HSE06@PBE run on Sb4S5Se [Cm], sheet, 1 layer (remark: doubtful) finished: ionization potential (IP) = 5.81 eV
r2SCAN+rVV10 run on Mo3SSe4Te [Cm], sheet, 1 layer (remark: doubtful) finished: ionization potential (IP) = 5.77 eV